First-principles data

## Al,H-codoped monoclinic HfO₂ (P21/c) with Al on 3.12% of cation sites and H on 1.56% of anion sites, stress-free, one quasi-random Hf31AlO63H cell
HSE06 results
remark: not checked against measurements
calculated energy band gap (counting any defect levels): 5.65 eV

## C (311) surface in Fd3̄m, cubic, 18.2 Å slab, relaxed in the 1×1 cell, cut between atomic planes 0.80 Å apart, for the C atom 1.20 Å below the outermost atom
r2SCAN results
outward relaxation relative to the bulk-terminated position: 0.03 angstrom
magnitude of the lateral shift from the unrelaxed bulk position: 0.00 angstrom
net Bader charge: 0.08 e
nearest-neighbor C-C distance: 1.481 angstrom

## inward diffusion of F at the Al/Rh-terminated RhAl(110) surface, the most weakly bound atom of an adsorbed layer of 10.6 F atoms/nm² (8 per cell), with the others left on the surface, from its most stable site on the surface to that 2.15 to 4.3 Å deep
BEEF-vdW on rescaled rev-vdW-DF2 geometries results
remark: not checked against measurements; the layer reconstructs the surface, and other reconstructions may be lower; metastable, as a structure with another adatom moved lies lower
overall energy barrier without zero-point correction: 4.25 eV

## 2×1-reconstructed Si(001) surface with its top layer of Ge, otherwise clean, reaction SnH2* → SnH* + H* (decomposition of an adsorbed fragment; the group's H moves to a surface Ge atom that is two bonds from its site) bridging the two atoms of one dimer (Ge and Ge), 2.36 nm² cell
HSE06-D3(BJ)//r2SCAN+rVV10 results
remark: r2SCAN+rVV10 missed its lab check on barriers
reaction barrier: 0.58 eV
reverse barrier height: 1.04 eV

## Mg1 O1 in Fm3̄m, cubic, substitutional Na impurity at the Mg site neighboring a substitutional Ti impurity at the Mg site (Na_Mg–Ti_Mg), charge -1, spin 1, about C2v symmetry, nucleus: O with 5 Mg at 2.07 to 2.13 Å and 1 Ti at 2.17 Å, 2.17 Å from the atom with the most spin, mean of 2 alike
r2SCAN on HSE06 geometries results
remark: in a test radical the isotropic part was over 25% off the all-electron value
isotropic ¹⁷O HFCC: -0.55 MHz
¹⁷O anisotropic HFCC A_aniso (A∥ = A_iso + 2A_aniso): -1.81 MHz

## the reaction H2* → 2 H* on Mo(110) precovered with 1.7 acac per nm², 1.75 nm² cell, acac: acetylacetonate
harmonic transition-state theory on rev-vdW-DF2 results
remark: this method missed its lab check on clean surfaces' barriers; the search may have missed a lower arrangement of the layer
200 °C forward rate constant, log10(k/s⁻¹): 12.7
300 °C forward rate constant, log10(k/s⁻¹): 12.8
400 °C forward rate constant, log10(k/s⁻¹): 12.9
log10 of the backward rate constant in site⁻¹ s⁻¹ at 300 °C and unit coverages: 3.2
log10 of the reactive sticking coefficient at 300 °C, neglecting site blocking by the layer: 0.0

## As substituting for Si at the Σ9 (221)[1-10] symmetric tilt grain boundary in diamond-cubic Si, substituting on the most open Si site, charge 0, one solute atom per 1.33 nm²
r2SCAN results
remark: not checked against measurements; a carrier is delocalized, so it depends on the cell's size
E_seg relative to a substitutional site in bulk Si (negative if bound): -0.10 eV

## dissociation of adsorbed PtI into adsorbed Pt and I on Pt(111)
harmonic transition-state theory on rev-vdW-DF2 results
remark: this method missed its lab check on barriers
200 °C forward rate constant, log10(k/s⁻¹): 8.3
300 °C forward rate constant, log10(k/s⁻¹): 9.0
400 °C forward rate constant, log10(k/s⁻¹): 9.5
log10 of the backward rate constant in site⁻¹ s⁻¹ at 300 °C and unit coverages: 10.0

## bare Rh(111), ordered monolayer of the phosphonic acid C6H6F9O3P (R-PO(OH)2 → RPO3H* + ½ H2, R = 1H,1H,2H,2H-perfluorohexyl)
rev-vdW-DF2 results
remark: this kind of calculation missed its lab check
optimal packing density among 2.3, 2.68 and 3.22 (lowest energy per molecule): 3.22 molecules/nm²

## Mg- and W-codoped o-HfO₂ (Pca2₁), Mg at 6.25% and W at 6.25% of the cation sublattice, stress-free, one quasi-random Hf28Mg2W2O64 cell, single domain, axis 1 the long one and 3 along the polarization as counted from fluorite
r2SCAN+rVV10 results
remark: not checked against measurements
stiffness tensor element c44: 91 GPa
stiffness tensor element c55: 88 GPa
stiffness tensor element c66: 126 GPa

## pristine TiN(100), N atom (bonded to 2 C and Hf, and to Ti of the surface; one of 3 alike) of intact adsorbed Hf(NEtMe)4, coverage 0.56 per nm²
RPBE ΔSCF on r2SCAN+rVV10 geometries results
remark: its lab check passed, but had no case like this; the hole is probably overscreened in this small cell
E_B(N 1s) (E_F = 0, calibrated to one experimental line): 399.10 eV
ΔBE(N 1s) vs. the substrate peak: 1.88 eV

## the transition state of the gas-phase protolysis MoF5 + HN(CH3)2 → Mo(N(CH3)2)F4 + HF, doublet path
ωB97X-D3(BJ) results
distance between the Mo and F atoms of the bond being broken: 2.38 angstrom
order of the breaking molybdenum-fluorine bond from Mayer analysis: 0.33
distance between the H and N atoms of the bond being broken: 1.53 angstrom
order of the breaking hydrogen-nitrogen bond from Mayer analysis: 0.17
forming Mo–N bond length: 1.98 angstrom
Mayer bond order of the forming Mo-N bond: 0.94

## indium zinc oxide (amorphous, 5 In per 1 Zn), In atom (bonded to 5 O; 3.37 Å from the defect) at interstitial H (charge +1; as a hydroxyl; nearest metals In at 2.6 Å, In at 2.6 Å, In at 2.6 Å, In at 2.8 Å and In at 3.4 Å)
r2SCAN results
remark: such values missed their lab check, which had only other elements; a learned potential made the glass; the sign means little, as η is near 1
indium-115 quadrupolar coupling C_Q: -191 MHz
EFG tensor asymmetry: 0.97

## slab model of the monoclinic HfO₂ (1̄11) surface (P21/c, free-standing, 6 cation layers), with 2 H2O taken up on each face, doped with 2 N for O and 1 O vacancy per 44 Å² cell, dopants in the outermost cation layer
LDA on r2SCAN+rVV10 geometries results
remark: the same calculation in r2SCAN+rVV10 missed its lab check
ΔE_seg referenced to the centre of the slab (negative favours segregation): -1.972 eV per N

## LiF(100), ligand transfer F* + Hacac → acac* + HF, which hands acac to a top Li atom (originally bonded to 5 F), 1.18 nm² cell
RPBE//r2SCAN+rVV10 results
remark: r2SCAN+rVV10 missed its lab check on barriers; a higher saddle may lie on the way; a lower path may exist; other bonds change too; the barrier may be largely the molecule's release from another site; the saddle may be that of another motion
reverse activation energy from the adsorbed products: 0.27 eV

## β-Si3N4(0001) with 6.0 NH2 and 6.0 NH per nm², etch step (*N)2(*NH)SiF + HF(g) + iPrOH(g) → (*N)2SiF2···*NH2 + CH3(CH(CH3)(OH))(g) (HF adding across the Si-N back bond (to *NH), with iPrOH as the proton's relay), 1.50 nm² cell
ωB97M-V//r2SCAN+rVV10 results
remark: r2SCAN+rVV10 missed its lab check on barriers
activation barrier relative to the adsorbed state: 1.46 eV
transition-state energy relative to the separated reactants: 0.17 eV
reverse activation energy from the adsorbed products: 0.67 eV
overall barrier including desorption (largest rise from any state to a later one): 1.51 eV

## vacancy-compensated Eu-doped ZrO₂ (monoclinic, P21/c) with 12.5% Eu on cation sites and 3.12% vacancies on O sites, stress-free, one quasi-random Zr28Eu4O62 cell
PBEsol results
remark: not checked against measurements; a more distorted form of the stress-free polar phase is lower
relative energy (polar Pca2_1 phase = 0): -36.9 meV per formula unit

## Ni3 Si1 in Pm3̄m, cubic, diffusion of interstitial Ar, at rest Ar takes a site of Si and pushes that atom out
RPBE + harmonic transition-state theory on rescaled r2SCAN geometries and vibrations results
remark: not checked against measurements; the lowest interstitial has a host atom off its site, which may take a high barrier to reach; in the undisturbed crystal it would dissolve less, bind to vacancies more strongly and perhaps move faster; the small cell strains the interstitial, raising its energy; the small cell strains the saddle, raising its energy; most of the impurity would be trapped at vacancies, so a measured diffusivity would be lower; reaching this path from the most stable site may cost more
common logarithm of the diffusion constant in m² s⁻¹ at 100 °C: -17.5
common logarithm of the diffusion constant in m² s⁻¹ at 400 °C: -13.4
common logarithm of the diffusion constant in m² s⁻¹ at 800 °C: -11.5
activation energy for diffusion from the Arrhenius slope at 400 °C: 0.68 eV
log10 D_0 (D_0 in m²/s, T = 400 °C): -8.4

## As1 Ga1 in F4̄3m, cubic, Ge substituting for Ga at the As core of a 90° Shockley partial, Burgers vector 1/6⟨112⟩, line along ⟨110⟩, glide plane (111), core structure: glide set, with the double-period reconstruction, one defect per 16.0 Å of line
r2SCAN results
remark: this method missed its lab check in Si; includes the potential of a charged line, which depends on the cell
defect–dislocation binding energy at midgap E_F, q = -1 at the core and q = +1 in the bulk, positive for attraction: 0.24 eV
segregation energy to the dislocation for charge state +1, sign chosen so that positive means attraction: -0.04 eV

## indium zinc oxide (amorphous, 1 In per 3 Zn), O atom (bonded to 1 In and 3 Zn; 2.77 Å from the defect) at interstitial H (charge -1; as a hydroxyl; nearest metals Zn at 2.3 Å, Zn at 2.4 Å, Zn at 2.4 Å, In at 2.7 Å and Zn at 2.8 Å)
r2SCAN results
remark: not checked against measurements; a learned potential made the glass; it may ionize in a larger cell; metals trap two of the electrons, and in HSE06 such forms are almost never as stable as charge +1; includes a lasting rearrangement of the glass; without the cell's charged background, about 0.2 eV higher per unit of positive charge; with the core hole its sign may differ
initial-state O 1s core-level binding energy shift relative to the O average in the defect-free film: -0.01 eV
ΔE_B(O 1s, initial state) with respect to the same site in the defect-free cell: -0.05 eV

## bare rutile SnO2(110), etch step CCl4(g) → CCl3 (near the surface, with no covalent bond to it) + Cl (on 1 Sn), where the CCl3 is held as a cation (CCl4 breaking its C-Cl bond), 1.29 nm² cell
transition-state theory on rev-vdW-DF2//r2SCAN+rVV10 results
remark: not checked against measurements; sensitive to the slab's thickness
log10 of the elementary-step rate per free surface site in s⁻¹ from the gas at p = 1 Torr and T = 250 °C: 4.6
log10 of the elementary-step rate per free surface site in s⁻¹ from the gas at p = 1 Torr and T = 600 °C: 3.5
log10 of the rate constant in s⁻¹ for passage from the adsorbed state through the TS at 25 °C: 5.9
log10 of the rate constant in s⁻¹ for passage from the adsorbed state through the TS at 250 °C: 8.8
log10 of the rate constant in s⁻¹ for passage from the adsorbed state through the TS at 600 °C: 10.3

## interstitial F in amorphous In-Ga-Zn-O with an In:Ga:Zn atomic ratio of 2:1:1, mean over 3 sites with 1 In + 1 Ga + 1 Zn around the defect's anion
HSE06 results
remark: a learned potential made the glass; not checked against measurements; a lower hop is often missed; one hop doesn't show how mobile it is
minimum single-hop activation energy for F migration, q = -1: 1.02 eV

## Ni1 Si2 in Fm3̄m, cubic, vacancy-mediated Co diffusion, starting from Co on Si's site and a vacancy of Si, whose lowest pair has Co moved to Ni's site
PBEsol on r2SCAN geometries results
remark: not checked against measurements; the host rearranges differently round the pair and the lone vacancy
solute–vacancy binding energy (positive = attractive): 0.57 eV

## substitutional Sc at the Ta site 1.3 Å below the Al-terminated Al₃Ta(110) surface
rev-vdW-DF2 results
remark: this method missed its lab check on pure metals
Sc-for-Ta substitution energy vs. solid scandium and tantalum: -0.37 eV
segregation energy relative to the equivalent site 4.0 Å below the surface (negative if this site is favored): -0.22 eV

## aqueous conversion of [TiO(C2H4O2)2(H2O)3]²⁺ (distorted octahedral, singlet, ligand bound by 2 carboxyl O, protonated at carboxyl O ×2) to [Ti(C2H3O2)(C2H4O2)(OH)(H2O)3]²⁺ (octahedral, singlet, ligand bound by 2 carboxyl O, protonated at carboxyl O), balanced by liquid water; ligand, in any protonation state: acetate
LC-ωPBE-D3(BJ)/SMD//B3LYP-D4 with no outer waters results
remark: not checked against measurements
standard ΔG at 25 °C: 19.9 kJ/mol

## W(110)-(2×1)-O (0.5 ML, threefold hollow sites) after adsorption of 3.5 F atoms/nm², reaction 1/2 F2(g) → F(surface), 1.13 nm² cell
RPBE//r2SCAN+rVV10 results
remark: r2SCAN+rVV10 missed its lab check
mean energy of reaction for building up this coverage from zero: -3.33 eV

## gas-phase protolysis Ti(CH3)2Cp2 + CH3OH → Ti(CH3O)(CH3)2Cp + CpH
transition-state theory with Eckart tunneling on r2SCAN-D4//ωB97X-D3(BJ) results
remark: the same calculation in ωB97M-V missed its lab check on rates; part of the path wasn't followed, so the barrier may be higher
log10 of the high-pressure-limit rate constant (cm³ molecule⁻¹ s⁻¹) at 100 °C: -22.4
log10 of the high-pressure-limit rate constant (cm³ molecule⁻¹ s⁻¹) at 200 °C: -20.8
log10 of the high-pressure-limit rate constant (cm³ molecule⁻¹ s⁻¹) at 300 °C: -19.6
log10 of the high-pressure-limit rate constant (cm³ molecule⁻¹ s⁻¹) at 400 °C: -18.7

## C–F bond cleavage in chemisorbed CF, leaving C and F adatoms on Ir(100)
RPBE//rev-vdW-DF2 results
remark: not checked against measurements
reaction energy relative to isolated adsorbed species, without coadsorbate interactions: 0.10 eV

## In₂O₃(111) (bixbyite, fluorinated, bridging F at 3.4 nm⁻²), surface In atom (bonded to 5 O, and to 2 O of the adsorbate; 1.5 Å below the adsorbate-free surface's top heavy atom) beside reacted hexafluoroacetylacetone (enol) (split into C5HF6O2 (on In) and H (on O)), coverage 0.56 per nm²
r2SCAN+rVV10 results
remark: other products may be lower
minimum In–O bond length: 2.09 angstrom
maximum In–O bond length: 2.32 angstrom
shortest In(surface)–O(adsorbate) bond length: 2.28 angstrom
largest In(surface)–O(adsorbate) bond distance: 2.39 angstrom

## 4H-SiC:O (P63mc, 1.56% of C sites, [O] = 7.6×10²⁰ cm⁻³), periodic array of neutral dopants, site beside 4 Si (quasi-cubic), at the undoped r2SCAN lattice, third-lowest competing form, site symmetry 3m
r2SCAN results
remark: not checked against measurements
energy relative to the preferred form with site symmetry m: 0.39 eV
⟨d_NN⟩ around O: 2.005 angstrom
smallest interatomic separation between O and its nearest neighbors (NN): 1.907 angstrom
longest bond length around O: 2.037 angstrom
O off-centering distance: 0.07 angstrom

## HfZrO4 in Pc, Al on Zr's site next to Y on Zr's site, polar orthorhombic phase, Hf and Zr in alternate (001) planes, charge -1, spin 1/2, about C1 symmetry, nucleus: Al with 6 O at 1.91 to 2.01 Å, part of the defect, 1.91 Å from the atom with the most spin
HSE06 results
remark: this charge is never the stable one; the isotropic part lacks core polarization
isotropic hyperfine parameter a for ²⁷Al: -29.3 MHz
²⁷Al anisotropic hyperfine constant b (A∥ = a + 2b): 0.98 MHz

## AlN (wurtzite), Ca content 16.7% and Ti content 16.7% of cation sites, (0001) film at +3% biaxial strain, one quasi-random Al32Ca8Ti8N48 cell, uniform polarization reversal through the layered hexagonal structure
r2SCAN+rVV10 results
mean anion shift relative to the cation sublattice: 0.972 angstrom
Z* of an anion averaged over its travel: -3.17 e